compound; case; functional; remark; Bader charge of C (ground state) [e]; range of the initial-state C 1s shifts over the like atoms (highest less lowest) [eV]
pristine NiSi(010) in the Pnma setting with b as the smallest lattice parameter; "C atom (bonded to H, 2 C and Ni; one of 8 alike) of intact adsorbed NiCp2, coverage 0.89 per nm²"; r2SCAN on r2SCAN+rVV10 geometries; "the thin slab distorts; the surface is metastable, as it has a lower form; partly dissociated, with a bond stretched by over 18%"; -0.12; 0.60